few-layer WS<sub>2</sub> (5 layers, AbA CaC AcA CaC AbA stacking order) (stacking order: bottom → top, anions: uppercase) was studied in DFT (LDA) (remark: not checked against measurements), where its vdW gap d<sub>vdW</sub> between layers 1 and 2 from the bottom (atomic plane to atomic plane) equals 2.943 angstrom, its vdW gap d<sub>vdW</sub> between layers 2 and 3 from the bottom (atomic plane to atomic plane) equals 2.949 angstrom, its vdW gap d<sub>vdW</sub> between layers 3 and 4 from the bottom (atomic plane to atomic plane) equals 2.949 angstrom and its vdW gap d<sub>vdW</sub> between layers 4 and 5 from the bottom (atomic plane to atomic plane) equals 2.943 angstrom.
Within transition-state theory on r2SCAN+rVV10 (no better than guessing on published processes), the initial uptake of bis(2,4-dimethylpentadienyl)ruthenium after the inhibitor acetylacetone (enol) (100 Pa; a full layer wherever it stays) on clean ruthenium (0001) versus OH-terminated amorphous SiO<sub>2</sub> (4.1 OH/nm²) (precursor pressure of 10 Pa) (remark: this method missed its lab check on sticking probabilities; first steps on ideal surfaces, not a film's selectivity; one patch of a glass that a learned potential made; the slab has a lower form; this approach missed its lab check on selectivity; uptake on Ru(0001) may be too high; uptake on SiO2 is rough) is found to have a log10 of the relative uptake rate on Ru(0001) versus SiO<sub>2</sub> at 150 °C of -1.0, a log10 of the relative uptake rate on Ru(0001) versus SiO<sub>2</sub> at 250 °C of -2.0 and a log10 of the relative uptake rate on Ru(0001) versus SiO<sub>2</sub> at 350 °C of -2.0.
the gas-phase reaction Ru(allyl)2(CO)2 → Ru(allyl)(CO)2 + allyl was studied in ωB97M-V//PBE0-D3(BJ) (remark: not checked against measurements; unsure, as CCSD(T) disagrees), where its DH_298 (bond dissociation enthalpy) equals 238.2 kJ/mol, its Gibbs free energy of reaction at 298 K and 1 bar equals 176 kJ/mol, its Gibbs free energy of reaction at 500 K and 1 bar equals 134 kJ/mol and its Gibbs free energy of reaction at 700 K and 1 bar equals 92 kJ/mol.
A Cl atom (bonded to 3 Rh of the surface) of the adsorbed product of the step MoO2Cl2 → MoO2Cl* + Cl* on clean Rh(111) (coverage 1.01 × 10¹⁴ cm⁻²) was studied in r2SCAN+rVV10 (remark: the product may have lower forms), where its closest Cl–Rh contact distance to the surface equals 2.39 angstrom, its Cl-Rh bond length to surface (max) equals 2.45 angstrom and its height above the topmost non-hydrogen atom of the adsorbate-free surface equals 1.9 angstrom.
Within rev-vdW-DF2, the O_S defect in freestanding single-layer 2H-MoS<sub>2</sub> at +2% biaxial strain (remark: a lower bound, as the guest's own compounds aren't counted; not checked against measurements) is found to have a neutral dopant formation energy in Mo-rich conditions with O<sub>2</sub>(g) as the O reference of -2.44 eV and a neutral dopant formation energy in S-rich conditions with O<sub>2</sub>(g) as the O reference of -1.12 eV.
Within hybrid DFT (HSE06), P on Ta's site in B-Ta2O5 (space group C2/c) (remark: this charge state isn't settled) is found to have a nearest-neighbour P–O distance, charge state +2 of 1.51 angstrom, an off-center displacement of P (charge state +2) of 0.66 angstrom, a nearest-neighbour P–O distance, charge state 0 of 1.50 angstrom, an off-center displacement of P (charge state 0) of 1.62 angstrom, a nearest-neighbour P–O distance, charge state -2 of 1.60 angstrom and an off-center displacement of P (charge state -2) of 0.44 angstrom.
Within DFT (r2SCAN), S interstitial migration in β-gallia (space group #12) (path: the lowest for long-range travel along one line, charge +2) (remark: a rival form or path lies close; not checked against measurements) is found to have a lowest principal component of the activation elastic dipole tensor, transition state minus the orientation average of the ground state (positive if the crystal expands) of -14.3 eV, a middle principal value of the elastic dipole difference between the transition state and the orientational average of the ground state, positive for expansion of -1.3 eV and a largest eigenvalue of ΔP<sub>ij</sub> = P<sub>ij</sub>(saddle) − ⟨P<sub>ij</sub>(ground state)⟩ averaged over orientations (positive for lattice expansion) of 3.8 eV.
Rh<sub>i</sub> in baddeleyite-type hafnium dioxide (charge +3, atom: Hf with 7 O at 2.03 to 2.29 Å and 1 Rh at 2.59 Å, 2.6 Å from the defect) was studied in HSE06 ΔSCF on r2SCAN geometries (remark: such values missed their lab check, which had only other elements; the frozen core may make Hf's shifts 10 to 20% too large), where its ΔE<sub>B</sub>(Hf 4f) relative to the perfect crystal equals 0.55 eV.
Within DFT-PBEsol, calcium-doped HfO<sub>2</sub> in the polar Pca2_1 phase, Ca on 3.12% of cation sites with compensating V_O on 1.56% of O sites (ε<sub>xx</sub> = ε<sub>yy</sub> = +2% referred to the polar phase's (111) plane, this phase's own lowest-energy orientation, one SQS realization, Hf<sub>31</sub>CaO<sub>63</sub>) (remark: not checked against measurements) is found to have a relative energy (polar Pca2_1 film = 0) of 0.0 meV per formula unit.
Within PBEsol ΔSCF on r2SCAN+rVV10 geometries, a surface Ru atom (bonded to 9 Ru, and to 2 C of the adsorbate; 1.1 Å below the adsorbate-free surface's top heavy atom) beside intact adsorbed C2H4 on Ru(0001)-p(2×2)-O (θ = 1/4, hcp sites) (coverage 0.99 × 10¹⁴ cm⁻²) is found to have a Ru 3d5/2 core-electron binding energy (CEBE) from E<sub>F</sub> on a scale anchored to one measured line of 279.66 eV and an E<sub>B</sub>(Ru 3d5/2) − E<sub>B</sub>(substrate Ru 3d5/2) of -0.33 eV.
Within r2SCAN+rVV10 on rev-vdW-DF2 geometries, an ordered monolayer of the alkene C14H25F3 (Si-H* + R-CH=CH2 → Si-CH2CH2R*, R = 12,12,12-trifluorododecyl) on H-capped Si(111) (every first-layer Si bearing a single H) (molecular coverage 3.91 nm⁻², 2 per periodic cell) (remark: this kind of calculation missed its lab check; such changes were mostly too negative) is found to have a vacuum level shift ΔE<sub>vac</sub> on coating, excluding band bending of 0.38 eV.
The reaction C2H5O* + H2 → EtOH + H* at a full inhibitor layer of ethanol (bound by EtOH → C2H5O* + ½ H2; 4.7 per nm²) on clean Cu(111) (simulation cell cross-section 1.48 nm²) was studied in r2SCAN+rVV10 (remark: this method missed its lab check on layers' densities and losses), where its energy barrier with respect to the adsorbed state equals 0.44 eV, its transition-state energy referenced to the reactants at infinite separation equals 0.42 eV, its reaction energy with the products still adsorbed, referenced to the separated reactants equals -0.48 eV, its energy of the separated products relative to the separated reactants equals 0.17 eV and its product desorption energy equals 0.64 eV.
gaseous SeO(OH)2 (name: dihydroxooxoselenium) was studied in ωB97M-V//ωB97X-D3(BJ), where its ΔE<sub>relax</sub> (cation, neutral geometry → cation geometry) equals -0.37 eV.
a free-standing (010) film of 6 cation layers cut from monoclinic (P21/c) ZrO2 (at +3% biaxial strain, bare) was studied in r2SCAN+rVV10 (remark: not checked against measurements), where its E<sub>surf</sub> (mean of both faces, relative to the equally strained crystal) equals 1.91 J m-2, its ΔE vs. unstrained bulk m-phase (P21/c) equals 610.1 meV per cation, its E<sub>rel</sub> of the parent bulk at equal strain (ref. unstrained bulk m-phase, P21/c) equals 44.8 meV per cation and its absolute difference in E<sub>vac</sub> between the top and bottom surfaces equals 0.00 eV.
adsorbed Br<sub>2</sub> on Si-terminated tetragonal MoSi<sub>2</sub>(112) was studied in RPBE//rev-vdW-DF2 (remark: the same calculation in rev-vdW-DF2 missed its lab check on binding energies), where its harmonic Gibbs free energy of adsorption at 10 Pa and 200 °C equals 0.11 eV, its harmonic Gibbs free energy of adsorption at 10 Pa and 300 °C equals 0.34 eV and its harmonic Gibbs free energy of adsorption at 10 Pa and 400 °C equals 0.56 eV.
Within r2SCAN-D4/SMD//B3LYP-D4 with no outer waters, the complexation reaction [Si(OH)<sub>4</sub>] + C<sub>4</sub>H<sub>6</sub>O<sub>5</sub> ⇌ [Si(C<sub>4</sub>H<sub>4</sub>O<sub>5</sub>)(OH)<sub>2</sub>(H<sub>2</sub>O)] + H<sub>2</sub>O in aqueous medium (ligand, in any protonation state: L-malate) (remark: not checked against measurements, and ωB97M-V/SMD's mean absolute error on binding constants is 8.1 log units) is found to have a logarithm of the equilibrium constant (log_10 K) at 25 °C of -4.7.
Tricarbonyl(2,3-dimethylbutadiene)ruthenium adsorbed on a full inhibitor layer of butylphosphonic acid (bound by BuPO3H2 + OH* → PC4H10O3* + H2O; 3.4 per nm²) on amorphous SiO<sub>2</sub> with 4.1 OH/nm² (simulation cell cross-section 1.45 nm²) was studied in r2SCAN+rVV10 (remark: one patch of a glass that a learned potential made; the slab has a lower form), where its nearest-neighbor distance from the molecule's H to inhibitor O equals 2.50 angstrom, its Ru height of the precursor above the pristine layer's top heavy atom equals 0.5 angstrom and its net Bader charge on the adsorbed molecule equals 0.00 e.
Within HSE06 (partly with r2SCAN force constants) + T-matrix and Boltzmann transport, Ti<sub>Ga</sub> in gallium(III) arsenide (defects of charge +1 at 1 × 10²⁰ cm⁻³, no scattering by free electrons or holes) (remark: the same calculation in r2SCAN missed its lab check on dopants that give free carriers; the defect's scattering is probably a little low; from a small supercell, whose images affect the defect strongly) is found to have a mean phonon-defect scattering rate at 0.5 THz (force-constant perturbation only) of 0.052 ns⁻¹, a mean phonon-defect scattering rate at 1 THz (force-constant perturbation only) of 1.1 ns⁻¹, a mean phonon-defect scattering rate at 1.5 THz (force-constant perturbation only) of 8.1 ns⁻¹, a mean phonon-defect scattering rate at 2 THz (force-constant perturbation only) of 41 ns⁻¹, a mean phonon-defect scattering rate at 3 THz (force-constant perturbation only) of 38 ns⁻¹ and a mean phonon-defect scattering rate at 4 THz (force-constant perturbation only) of 6.2 ns⁻¹.
the gas-phase reaction Al(CH3CH(CH2)CH3)Cl2 → Al(CH3)Cl2 + CH3CHCH2 was studied in optB88-vdW//PBE0-D3(BJ) (remark: not checked against measurements), where its ΔH<sub>r</sub>(T = 298 K) equals 72.6 kJ/mol.
the first transition state in the aqueous cleavage of the In-P bond of InCl2(H2O)-PH2 (a cluster model of InP) by OH⁻ (3 further explicit waters, etchant at 1 mol/L, hydrolysis; at this point: 3 H transfers) was studied in B3LYP-D4/C-PCM, where its d(In–P) for the bond to the leaving group equals 2.550 angstrom and its magnitude of the imaginary wavenumber equals 1174 cm-1.
Within ωB97M-V//ωB97X-D3(BJ), gaseous RhCp(N2) (name: (cyclopentadienyl)(dinitrogen)rhodium) (remark: the singlet is spin-contaminated, so the true gap may differ much; a ground state's spin is unsure) is found to have an E(singlet) − E(triplet) of 0.11 eV.
Within HSEsol, the (Li<sub>Zn</sub> + Hf<sub>In</sub>) complex in IGZO (space group #10) (chemically ordered cations, lowest-energy relaxed structure in each charge state) (remark: not checked against measurements) is found to have a (+/0) CTL above the VBM of 0.16 eV, a pressure derivative of the (+1/0) level position above the valence-band maximum of -17 meV/GPa and a pressure coefficient of the depth of the (+1/0) charge transition level below the conduction band edge of 39 meV/GPa.
Within ωB97M-V//ωB97X-D3(BJ), the gas-phase dissociative ionization e⁻ + V(OiPr)3 → V(OiPr)2 + OiPr⁺ (rearranged) + 2 e⁻ (remark: not checked against measurements) is found to have a reaction threshold energy from thermochemistry at 0 K of 9.07 eV.
the gas-phase reaction AlH2(OEt) → AlH2(OH) + C2H4 was studied in ωB97M(2)//PBE0-D3(BJ) (remark: not checked against measurements), where its 298 K reaction enthalpy equals 52.8 kJ/mol.